According to r²SCAN+rVV10 with HSE06 band edges, a Hg(Li) center in tetragonal CsLiHgTe2 (I-4m2) (in the growth that favours it most) (remark: further charges may be stable) has a midgap formation energy of 0.20 eV.
At the r²SCAN with HSE06 band edges level, a Cl(O) center in tetragonal Y2O2Te (I4/mmm) shows a charge-state transition level (+/0) referenced to the VBM of 1.60 eV and a charge-state transition level (+/0) under the CBM of 0.05 eV.